## tetragonal Ca<sub>2</sub>BrClF<sub>2</sub> (P4mm)
r²SCAN+rVV10 results
root mean square atomic displacement (F, ∥ c, 298 K): 0.114 Å
root-mean-square displacement of fluorine perpendicular to the c axis at 298 K: 0.092 Å

## orthorhombic La<sub>3</sub>ScO<sub>6</sub> (Cmc2<sub>1</sub>), for T = 300 K
r²SCAN results
third- to second-order force ratio F<sub>3</sub>/F<sub>2</sub> in percent at classical thermal displacements: 16
percent of heat-carrying phonon scattering due to four-phonon processes: 7
Wigner coherence term as a percentage of total κ<sub>L</sub>: 16

## half-Heusler ScNiBi
r²SCAN results
remark: signs depend on the cell's orientation
piezoelectric matrix element e<sub>14</sub> (stress-charge form): -0.12 C/m²

## BiMnO(PO4) (P21/c)
r²SCAN+U results
vibrational free energy at 50 K: 75 meV/atom
vibrational free energy at 100 K: 73 meV/atom
vibrational free energy at 200 K: 62 meV/atom
vibrational free energy at 298 K: 44 meV/atom
vibrational free energy at 600 K: -45 meV/atom
vibrational free energy at 1000 K: -218 meV/atom